Compound & System & Theory & Remark & A_iso(¹H) [MHz] & Smallest-magnitude principal value of the ¹H hyperfine tensor [MHz] & A_mid(¹H) (hyperfine principal value of intermediate magnitude) [MHz] & Strongest principal hyperfine coupling to the hydrogen-1 nucleus [MHz] \\
\hline
amorphous InGaZnO4 (cooled at 3 K/ps) & H atom (no metal; nearest O at 2.88 and 2.93 Å; H at 0.767 Å) at an O vacancy holding two H (charge +1; as H2; the missing O was bonded to 1 In, 1 Ga and 1 Zn; nearest metals In at 2.1 Å, Zn at 2.4 Å, Zn at 2.9 Å, Ga at 3.0 Å and Ga at 3.2 Å) & LAK on r2SCAN geometries & not checked against measurements; a learned potential made the glass; it may ionize in a larger cell; this form is never the stable one in HSE06 & -34.9 & -8.1 & -48.0 & -48.7 \\